amorphous InGaZnO4 generated with a cooling rate of 270 K/ps, O atom (bonded to 2 In and 1 Ga at 1.82 to 2.32 Å), pristine structure from quench run 6
functional: HSE06 on r²SCAN geometries
remark: such values missed their lab check; a learned potential made the glass; the sign means little, as η is near 1
¹⁷O NMR quadrupolar coupling parameter C_Q: -5.02 MHz